Calculated properties

Within r2SCAN+D3(BJ), the neutral S vacancy (site 4 of 5) in Mo<sub>3</sub>TiS<sub>5</sub>Se<sub>3</sub> (Cm) (24-site supercell) is found to have a density of states within about 0.4 eV of the Fermi energy of 0.329 states/eV per atom.

Sb<sub>2</sub>SeTe<sub>2</sub> (C2/m) was studied in rev-vdW-DF2, where its formation enthalpy equals -0.16 eV per atom.

K substituting for Ca in CaF2 (Fm-3m) (6.25% K) was studied in PBEsol (remark: doubtful: the moment doesn't fit the electron count, so bands are partly filled on this k-mesh), where its total spin moment m<sub>s</sub> of the cell equals 0.588 μ_B and its largest local spin magnetic moment μ<sub>spin</sub> equals 0.034 μ_B.

Within HSE06, the (001) surface of CoNi2 (Immm) (7.3 Å film) (remark: doubtful: the cells may be in different spin or electronic states, so their differences needn't come from the stated change) is found to have a magnetic moment of 1.21 μB/atom.

A S atom occupying a Se lattice site (site 3 of 4) in RbSb<sub>2</sub>Se<sub>4</sub> (P-1) (1/24 substitution) was studied in vdW-DF-cx (remark: doubtful: it includes the strain energy of another functional's geometry), where its substitutional energy equals -0.27 eV.

Within AM05, the (100) surface plane of Zn<sub>2</sub>Hg<sub>2</sub>CdTe<sub>5</sub> (C2) (10.0 Å thick layer) is found to have an E<sub>vac</sub> − E<sub>CBM</sub> of 3.89 eV.

The (101) surface plane of CuHf<sub>4</sub>P (P4/mcc) (4.0 Å thick layer) was studied in BEEF-vdW (remark: doubtful: it includes the strain energy of another functional's geometry), where its γ<sub>surf</sub> equals 1.84 J m-2.

The neutral Sc self-interstitial in Ga<sub>3</sub>RuSc<sub>3</sub>Ge<sub>2</sub> (P31m) (54-site supercell) was studied in HISS, where its density of states within about 0.4 eV of the Fermi energy equals 0.213 states/eV per atom.